formula	space group	system	functional	remark	result
Se-site Si in free-standing 1T-ZrSe₂ single layer	-	-	HSE06	depends on the cell's size; such values missed their lab check	E(1+/0) - E_VBM 0.93 eV; E_CBM - E(1+/0) 0.28 eV; (+1/0) charge transition level relative to the vacuum level -5.25 eV
c-silicon	-	F-O pair (Fᵢ–Oᵢ), N↑ − N↓ equivalent to 1 μB at q = 0 and 0 μB at q = -1, higher-lying local minimum at q = -1	r2SCAN	one charge is never the lowest (negative U); one charge would lose its carrier to a band; this method missed its lab check	E(0/1-) - E_VBM 0.92 eV; E_CBM - E(0/1-) -0.14 eV
3C-SiC	F-43m	Ag on Si's site, in its lowest form at each charge	DD-r²SCAN	not checked against measurements	E(1+/0) - E_VBM 0.52 eV; shift per unit pressure of the (+1/0) defect level measured from the valence band edge, ET − EV 4 meV/GPa; pressure coefficient of EC − ε(+1/0) -6 meV/GPa
tetragonal rutile tin dioxide	-	Hg at the Sn position (HgSn), net magnetization 2 μB (q = 0), 1 μB (q = -1)	HSE06	-	E(0/1-) - E_VBM 1.58 eV; E_CBM - E(0/1-) 1.29 eV
boron nitride (BN)	F4̄3m, No. 216	B vacancy defect (VB), N↑ − N↓ equivalent to 2 μB at q = +1 and 3 μB at q = 0, higher-lying local minimum at q = +1	HISS	may be a broken-symmetry spin state; this method missed its lab check	E(1+/0) - E_VBM 0.75 eV; E_CBM - E(1+/0) 5.90 eV
Si2ON2	Cmc21	Sr on Si's site	DD-RSH-CAM	the host's gap may be too wide	E(2+/1+) - E_VBM 1.69 eV; E_CBM - E(2+/1+) 6.44 eV; E(1+/0) - E_VBM 2.19 eV; E_CBM - E(1+/0) 5.94 eV
InAl₃As₄	P4̄3m, No. 215	Pt at the In position (PtIn), atomically ordered alloy	DD-RSH-CAM	spin-orbit coupling matters here, and is left out; less sure for a partly filled d or f shell	E(1+/0) - E_VBM 0.54 eV; E_CBM - E(1+/0) 1.72 eV; E(0/1-) - E_VBM 1.15 eV; E_CBM - E(0/1-) 1.11 eV; E(1-/2-) - E_VBM 1.66 eV; E_CBM - E(1-/2-) 0.60 eV
alpha-alumina	-	Y-Zr pair (YAl–ZrAl), ground-state structure at each charge state q	HSE06	not checked against measurements	E(1+/0) - E_VBM 6.01 eV; shift per unit pressure of the (+1/0) defect level measured from the valence band edge, ET − EV 14 meV/GPa; pressure coefficient of EC − ε(+1/0) 37 meV/GPa
α-gallium nitride	-	As-Mn pair (AsN–MnGa), ground-state structure at each charge state q	DD-r²SCAN	not checked against measurements	E(0/1-) - E_VBM 2.74 eV; shift per unit pressure of the (0/-1) defect level measured from the valence band edge, ET − EV 21 meV/GPa; pressure coefficient of EC − ε(0/-1) 17 meV/GPa
rhombohedral bismuth selenide	-	Hf at the Bi position (HfBi)	r²SCAN+rVV10 with HSE06 band edges + a hydrogenic model with r²SCAN's band mass	spin-orbit coupling matters here, and is left out; less sure for a partly filled d or f shell; this method missed its lab check	E(1+/0) - E_VBM 0.81 eV; E_CBM - E(1+/0) 0.00 eV
Ga3AlP4	P-43m	interstitial Ru, an ordered alloy	HSE06	a lower state may be missing; less sure for a partly filled d or f shell; a charge may not be stable; this method missed its lab check	E(0/1-) - E_VBM 2.01 eV; E_CBM - E(0/1-) 0.28 eV; E(1-/2-) - E_VBM 2.05 eV; E_CBM - E(1-/2-) 0.24 eV
β-Si3N4	P63/m	Hf on Si's site next to Hf on Si's site, in its lowest form at each charge	HSE06	not checked against measurements	E(1-/2-) - E_VBM 4.79 eV; shift per unit pressure of the (-1/-2) defect level measured from the valence band edge, ET − EV -7 meV/GPa; pressure coefficient of EC − ε(-1/-2) 21 meV/GPa
2H-aluminum nitride	-	Zn-H pair (Zn_Al–Hᵢ), net magnetization 1 μB (q = +1), 0 μB (q = 0)	HISS	this method missed its lab check	E(1+/0) - E_VBM 0.39 eV; E_CBM - E(1+/0) 6.22 eV
alpha-tellurium dioxide	-	P at the O position (PO)	HSE06	the host's gap may be too narrow; not checked against measurements	E(3+/1+) - E_VBM 1.95 eV; E_CBM - E(3+/1+) 2.24 eV; E(1+/0) - E_VBM 3.39 eV; E_CBM - E(1+/0) 0.81 eV
ZnInGaO4	R3m	Ag on Zn's site	HSE06	less sure for a partly filled d or f shell; a charge may not be stable; the carriers may be the host's own; the host's gap may be too narrow	E(2+/1+) - E_VBM 0.05 eV
GaAlSb₂	P4̄m2, No. 115	Hf at the Al position (HfAl), atomically ordered alloy	r²SCAN+rVV10 with HSE06 band edges	spin-orbit coupling matters here, and is left out; less sure for a partly filled d or f shell; this method missed its lab check	E(1+/0) - E_VBM 0.83 eV; E_CBM - E(1+/0) 0.26 eV
an adatom of N on free-standing monolayer 1T-HfSe2	-	-	r²SCAN+rVV10	the same atoms are lower as another defect; such values missed their lab check	E(1+/0) - E_VBM 0.08 eV; E_CBM - E(1+/0) 0.88 eV; (+1/0) charge transition level relative to the vacuum level -5.82 eV
wurtzite cadmium selenide	P6₃mc, No. 186	Ag interstitial (Agᵢ)	DD-RSH-CAM + a hydrogenic model with r²SCAN's band mass	a lower state may be missing; spin-orbit coupling matters here, and is left out; less sure for a partly filled d or f shell; this method missed its lab check	E(1+/0) - E_VBM 2.09 eV; E_CBM - E(1+/0) 0.02 eV
MgZnSe2	P-4m2	Sb on Mg's site, an ordered alloy	G0W0@r²SCAN + r²SCAN+rVV10 relaxation energies	the host's gap may be too narrow; not converged with the cell's size; not checked against measurements	E(2+/1+) - E_VBM 0.88 eV; E(1+/0) - E_VBM 2.42 eV; E(0/1-) - E_VBM 3.08 eV
quartz-type germanium dioxide	-	F-Y pair (FO–YGe), ground-state structure at each charge state q	HSE06	not checked against measurements	E(1+/0) - E_VBM 1.19 eV; shift per unit pressure of the (+1/0) defect level measured from the valence band edge, ET − EV 61 meV/GPa; pressure coefficient of EC − ε(+1/0) -5 meV/GPa
sphalerite (zinc sulfide)	-	P at the S position (PS), net magnetization 0 μB (q = +1), 1 μB (q = 0)	HISS	this method missed its lab check	E(1+/0) - E_VBM 0.77 eV; E_CBM - E(1+/0) 3.15 eV
HZO (HfZrO₄)	P2₁, No. 4	Pd at the Hf position (PdHf), atomically ordered alloy	HSE06	less sure for a partly filled d or f shell; the host's gap may be too narrow	E(0/1-) - E_VBM 1.99 eV; E_CBM - E(0/1-) 3.75 eV; E(1-/2-) - E_VBM 2.74 eV; E_CBM - E(1-/2-) 2.99 eV; E(2-/3-) - E_VBM 3.78 eV; E_CBM - E(2-/3-) 1.95 eV
OH on S's site in free-standing monolayer SnS (puckered)	-	-	rev-vdW-DF2	one charge is never the lowest in HSE06 (negative U); such values missed their lab check	E(1+/0) - E_VBM 1.14 eV; E_CBM - E(1+/0) 0.37 eV; (+1/0) charge transition level relative to the vacuum level -3.66 eV; E(0/1-) - E_VBM 1.03 eV; E_CBM - E(0/1-) 0.47 eV; (0/-1) charge transition level relative to the vacuum level -3.76 eV
zinc-blende GaAs	F-43m	Si on As's site next to a vacancy of As, net spin 0 μB at charge +2 and 1 μB at charge +1	r2SCAN	one charge is never the lowest (negative U); this method missed its lab check	E(2+/1+) - E_VBM 0.18 eV; E_CBM - E(2+/1+) 0.78 eV